YPdCd (P-62m) was studied in PET-MAD-S 1.6 (machine-learned potential), where its lowest optical phonon at the zone centre (negative if imaginary) equals 66.40 cm⁻¹. Within SevenNet-l3i5 (machine-learned potential), FeTl5Cd (Ama2) (remark: doubtful: it relaxed to a cell whose proportions differ from the given one's by over 8%) is found to have a lowest optical phonon at the zone centre (negative if imaginary) of 12.48 cm⁻¹.